Simulation summary

## amorphous-phase InGaZnO4, In atom (bonded to 6 O; 2.76 Å from the defect) at interstitial H (charge -1; as a hydroxyl; nearest metals In at 2.5 Å, Ga at 2.6 Å, Ga at 2.7 Å, In at 2.8 Å and Ga at 2.9 Å)
LAK on r2SCAN geometries results
remark: such values missed their lab check, which had only other elements; a learned potential made the glass; metals trap two of the electrons, and in HSE06 such forms are almost never as stable as charge +1
quadrupole coupling C_Q of ¹¹⁵In: -78 MHz